DFT results

CuPtAgAl (F4̄3m, cubic) by SCAN -> D(E) averaged from about 0.2 eV below to about 0.2 eV above E_F 0.297 states/eV per atom, average Fermi velocity 11.20 10⁵ m/s
VFe3 (Pm-3m) by PBEsol (remark: doubtful) -> volume per atom 10.7 Å³ per atom
Ga₃PSb₂ (I4̄m2, tetragonal) by PET-OMat-S (machine-learned potential) -> isotropic average of the lattice thermal conductivity tensor at room temperature 14.16 W/mK, lattice thermal conductivity perpendicular to the c axis at room temperature 15.46 W/mK, directionally averaged lattice thermal conductivity at room temperature without isotope scattering 14.42 W/mK
InAl₃P₂Sb₂ (Cm, monoclinic), -2% biaxial strain in the (001) plane by PBEsol -> volume per atom 25.0 Å³ per atom